{"formula": "Ge₂N₂O", "sg": "Cmc2₁", "case": "+2% axial strain along [010] at fixed cross-section", "xc": "DFT (PBEsol)", "remark": "without LO-TO splitting", "highest zone-center phonon [cm-1]": 878}
{"formula": "SnGeSi₄", "sg": "I4̄m2", "xc": "PET-OMAD-S (machine-learned potential)", "remark": "without LO-TO splitting", "highest zone-center phonon [cm-1]": 457}
{"formula": "BaAsPN4", "sg": "Cc", "xc": "DFT (PBEsol)", "calculated band gap [eV]": 2.48}
{"formula": "CdSiPBi", "sg": "I212121", "case": "-1.2% uniaxial strain along [010]", "xc": "PET-OMat-S (machine-learned potential)", "volume [Å³/atom]": 27.5}
{"formula": "ordered VW₀.₅Mo₀.₅", "sg": "Fm3̄m", "case": "under 3 GPa", "xc": "SG4", "density of states within about 0.2 eV of the Fermi level [states/eV per atom]": 0.733, "mean Fermi velocity [10⁵ m/s]": 6.158}
{"formula": "Ga₃NPSb", "sg": "P3m1", "xc": "r2SCAN+D3(BJ)", "volume [Å³/atom]": 19.5}
{"formula": "LaScGa₂", "sg": "P4/mmm", "case": "+0.5% [001] uniaxial strain", "xc": "optB88-vdW", "volume [Å³/atom]": 22.8}
{"formula": "Sr₃P₂", "sg": "P3̄m1", "xc": "hybrid DFT (HSE06)", "calculated band gap [eV]": 1.23}
{"formula": "CdHgZn5Se7", "sg": "R3m", "xc": "hybrid DFT (HSE06)", "formation energy [eV/atom]": -0.76}
{"formula": "W2NiAl3", "sg": "R-3m", "xc": "DFT (r2SCAN)", "density of states within about 0.4 eV of the Fermi level [states/eV per atom]": 0.352}
{"formula": "hcp Ru", "sg": "P63/mmc", "case": "+1% uniaxial strain along [1-100]", "xc": "LDA (VWN)+SOC", "density of states within about 0.2 eV of the Fermi level [states/eV per atom]": 0.810, "mean Fermi velocity [10⁵ m/s]": 6.437}
{"formula": "BeCdGe₂P₄", "sg": "I4̄", "xc": "MACE-MPA-0 (machine-learned potential)", "remark": "without LO-TO splitting", "highest zone-center phonon [cm-1]": 476}
{"formula": "Al₃NP₂", "sg": "P4̄m2", "case": "-1.5% [001] uniaxial strain", "xc": "DFT (r2SCAN)", "mean transverse strain [%]": 0.488}
{"formula": "SrZrP₂O₈", "sg": "C2/m", "xc": "SevenNet-l3i5 (machine-learned potential)", "shear modulus (Hill average) [GPa]": 36.93, "Young's modulus (Hill average) [GPa]": 92.41, "Poisson's ratio (Hill average)": 0.251, "longitudinal speed of sound in a polycrystal [km/s]": 5.639, "transverse speed of sound in a polycrystal [km/s]": 3.251, "elastic Debye temperature [K]": 439.6}
{"formula": "Pd₂Al₃Sn", "sg": "Pn3̄m", "xc": "hybrid DFT (HSE06)", "volume [Å³/atom]": 18.3}
{"formula": "baddeleyite (ZrO₂)", "xc": "rMS-RPBEl", "energy relative to the P42/nmc structure [meV/atom]": -34.75}
{"formula": "YNbO4", "sg": "I41/amd", "case": "+3% shear strain between [100] and [001]", "xc": "DFT (r2SCAN)", "energy relative to the unstrained cell [meV/atom]": 1.352, "shear stress [GPa]": 0.986}
{"formula": "ordered BeHg₀.₅Zn₀.₅Se₂", "sg": "P3m1", "xc": "DFT (PBEsol)", "elastic Debye temperature [K]": 262.8}
{"formula": "MgGeN₂", "sg": "P3m1", "xc": "PBEsol on HSE06 bands with spin–orbit coupling", "electron mobility at 300 K (mean over directions) [cm²/(V s)]": 618.8, "electron mobility at 300 K (in the basal plane) [cm²/(V s)]": 667.8, "electron mobility at 300 K (along c) [cm²/(V s)]": 520.8, "electron mobility at 300 K (along the stress) [cm²/(V s)]": 520.8, "electron mobility at 300 K (across the stress, on average) [cm²/(V s)]": 667.8}
{"formula": "FeCo₂PdN", "sg": "P4/mmm", "xc": "MACE-MPA-0 (machine-learned potential)", "formation energy [eV/atom]": -0.08}
{"formula": "VSb₂", "sg": "I4/mcm", "xc": "PBEsol+DMFT", "largest lasting moment of a d shell in the paramagnet [μB]": 0.504, "largest instantaneous moment of a d shell [μB]": 1.954, "mass enhancement of the quasiparticles": 1.417}
{"formula": "Sn7C", "sg": "Cm", "xc": "hybrid DFT (HSE06)", "formation energy [eV/atom]": 0.49}
{"formula": "OsN₂", "sg": "Pnnm", "xc": "DFT (r2SCAN)", "remark": "without LO-TO splitting", "highest zone-center phonon [cm-1]": 867}
{"formula": "MgHfPtZn", "sg": "F4̄3m", "case": "under 10 GPa", "xc": "PBEsol+SOC", "remark": "without LO-TO splitting", "highest zone-center phonon [cm-1]": 303}
{"formula": "KZrF₅", "sg": "Immm", "case": "-1.5% (001) biaxial strain, out-of-plane dimension fixed", "xc": "hybrid DFT (HSE06)", "calculated smallest direct gap [eV]": 8.323}
{"formula": "LaAgBi₂", "sg": "P4/nmm", "xc": "N12", "remark": "doubtful: it relaxed to a cell whose proportions differ from the given one's by over 8%", "bulk modulus [GPa]": 60}
{"formula": "WTi₄C₅", "sg": "P6̄m2", "xc": "DFT (PBEsol)", "density [g/cm³]": 6.928, "mean distance to the nearest neighbour [Å]": 2.168, "lattice constant a [Å]": 2.972, "lattice constant c [Å]": 13.64, "mean distance from the Ti site to its 6 nearest neighbours [Å]": 2.198}
{"formula": "GaAl2BSb4", "sg": "Amm2", "xc": "DFT (PBEsol)", "formation energy [eV/atom]": 0.13}
{"formula": "BeAl₂SiN₄", "sg": "I4̄2m", "xc": "DFT (LDA)", "formation energy [eV/atom]": -1.56}
{"formula": "Li5Br4F", "sg": "R-3m", "xc": "AM05", "hole mass (harmonic mean over directions) [m_e]": 1.111}
{"formula": "hcp Co", "sg": "P63/mmc", "case": "-2% uniaxial strain along [1-100]", "xc": "DFT (PBEsol)", "lowest optical phonon at the zone centre (negative if imaginary) [cm⁻¹]": 162.0}
{"formula": "LaAu₂AgZn₂", "sg": "P3̄m1", "xc": "DFT (PBEsol)", "remark": "without LO-TO splitting", "highest zone-center phonon [cm-1]": 172}